SnGa₂Na₂S₆ in Fdd2; r²SCAN+rVV10; E_f: -0.96 eV atom⁻¹
PdMg₃P₂ in I4̄2d; r2SCAN; E_f: -0.68 eV atom⁻¹